compound	symmetry	method	electronic DOS at the Fermi energy [per eV per atom]
Ga4 La1 Pt1	Cmcm, orthorhombic	r2SCAN	0.28
V4AlC2	Cmcm	r2SCAN	0.55
Mg1 Mn3 P4 Rh3	P-6m2, hexagonal	r2SCAN	0.42
Al1 Cu1 Ni1 Zr1	F-43m, cubic	r2SCAN	0.39
Ag1 Ga11 Sn1	C2/m, monoclinic	r2SCAN	0.36
Au2 Mg2 Sc1	Pmmn, orthorhombic	r2SCAN	0.76
Co2 La1 Si4 Y1	Pm, monoclinic	r2SCAN	0.40
Ag2 In1 Pt1 Sc4	R-3m, rhombohedral	r2SCAN	0.73